LDA run on zinc blende AlN with Ga on 12.5% of the cation sites and La on 12.5% of the cation sites, stress-free, one quasi-random Al36Ga6La6N48 cell (remark: not checked against measurements) finished: lattice constant a = 4.493 Å